the gas-phase dissociative ionization e⁻ + Co(acac)(C4H6) → Co(acac)⁺ + 1,3-C4H6 + 2 e⁻ (acac: acetylacetonato, ligand: butadiene) was studied in PBE0-D3(BJ)//ωB97X-D3(BJ) (remark: not checked against measurements), where its thermochemical threshold energy at 0 K equals 8.54 eV.
Within ωB97M-V//ωB97X-D3(BJ), the gas-phase ion-pair formation e⁻ + SbCl3(SMe2) → SbCl2(SMe2)⁺ + Cl⁻ + e⁻ (remark: not checked against measurements) is found to have a thermochemical threshold energy at 0 K of 6.17 eV.
the gas-phase ion-pair formation e⁻ + CoCp(SMe2) → Co(SMe2)⁺ + Cp⁻ + e⁻ was studied in PBE0-D3(BJ)//ωB97X-D3(BJ) (remark: not checked against measurements), where its thermochemical threshold energy at 0 K equals 7.56 eV.
the gas-phase dissociative electron attachment e⁻ + Ge(MeCp)2 → Ge(MeCp) + MeCp⁻ was studied in ωB97M-V//ωB97X-D3(BJ) (remark: not checked against measurements), where its thermochemical threshold energy at 0 K equals 1.10 eV.
Within CCSD(T)//ωB97X-D3(BJ), the gas-phase electron-impact dissociative ionization e + ZrCl4(PH3) → ZrCl4⁺ + PH3 + 2e (remark: not checked against measurements) is found to have a thermochemical threshold energy at 0 K of 11.80 eV.
Within ωB97M-V//ωB97X-D3(BJ), the gas-phase dissociative electron attachment e⁻ + Cu(hfac)2 → Cu(hfac) + hfac⁻ (hfac: hexafluoroacetylacetonato) (remark: not checked against measurements) is found to have a thermochemical threshold energy at 0 K of -0.85 eV.
Within ωB97M-V//ωB97X-D3(BJ), the gas-phase electron-impact process LaCl3·py + e⁻ → LaCl2·py + Cl⁺ + 2 e⁻ (py: pyridine) (remark: not checked against measurements) is found to have a thermochemical threshold energy at 0 K of 18.04 eV.
the gas-phase dissociative electron attachment e⁻ + P(NH2)(OtBu)2 → P(OtBu)2 + NH2⁻ was studied in r²SCAN-D4//ωB97X-D3(BJ) (remark: not checked against measurements), where its thermochemical threshold energy at 0 K equals 2.81 eV.